Computed values

Ru [P63/mmc], Ta on Ru's site at the I1 stacking fault on (0001) / r2SCAN meta-GGA (remark: not checked against measurements) / E_seg at the site nearest the fault plane, negative for binding -0.200 eV
a Ge dangling bond (backed by three Ge) near the interface of GeO2 on Ge(001), 1.5 Å into the Ge from interface 2, total charge 0, reaction: Ge• + H2 → Ge-H + H / r2SCAN+rVV10 + transition-state theory with a kT/h prefactor (remark: one path at one site in one model; the released atom ends up bonded, not free; not checked against measurements) / log10 of the ZPE-corrected forward rate constant in s⁻¹ at 125 °C -2.1 / log10 of the ZPE-corrected forward rate constant in s⁻¹ at 400 °C 4.3
adsorbed CCCHCH(O)O on W(110) / RPBE//rev-vdW-DF2 (remark: the same calculation in rev-vdW-DF2 missed its lab check) / formation energy E_f with respect to gaseous CH4, H2O and H2 4.21 eV
methyl-terminated amorphous SiO2 with residual OH (2.8 Si-CH3 and 1.4 OH per nm²), a model of SiOCH, tricarbonyl(trimethylenemethane)ruthenium adsorbed, simulation cell cross-section 1.45 nm² / transition-state theory on r2SCAN+rVV10 (remark: not checked against measurements; one patch of a glass that a learned potential made; the slab may have a lower form) / Arrhenius Ea for molecular desorption at 250 °C 0.50 eV / log10 of the desorption prefactor of the molecularly adsorbed species in s⁻¹ at 250 °C 17.4 / 150 °C rate constant for desorption as the intact molecule, as log10(k/s⁻¹) 11.4 / 250 °C rate constant for desorption as the intact molecule, as log10(k/s⁻¹) 12.6
Si(100)-(2×1), with one H on each dimer atom, reaction Si-H* + SiH3(NSi2H6) → Si-SiH3* + disilazane, 1.18 nm² cell, gas at 10 Pa / transition-state theory on optB88-vdW//r2SCAN+rVV10 (remark: r2SCAN+rVV10 missed its lab check on sticking probabilities) / Arrhenius activation energy Ea with the adsorbed state as initial state, T = 250 °C 1.70 eV / base-10 logarithm of the unimolecular rate constant from the adsorbed state in s⁻¹ at 250 °C -4.5 / log10 of the backward rate constant (s⁻¹) at 250 °C -1.4 / log10 of the reactive uptake coefficient at 250 °C -16.9
the gas-phase abstraction BBr3 + CH3 → BBr2 + CH3Br / ωB97X-D3(BJ) / reaction entropy ΔSr (298 K, 1 bar) 19.7 J/(mol K) / ZPE contribution to the enthalpy of reaction 14.1 kJ mol⁻¹
low-density a-InGaZnO4 (ρ = 5.24 g/cm³), In atom (bonded to 4 O at 1.97 to 2.21 Å), melt-quench model no. 7, without defects / r2SCAN with semicore states (remark: such values missed their lab check, which had only other elements; a learned potential made the glass; the sign means little, as η is near 1) / ¹¹⁵In quadrupole coupling C_Q (eQV_zz/h) 385 MHz
rhombohedral BTO [R3m], Cu_i center / r2SCAN meta-GGA / dNN(Cu–O) at q = +3 1.84 Å / dNN(Cu–O) at q = +2 1.92 Å / dNN(Cu–O) at q = +1 1.86 Å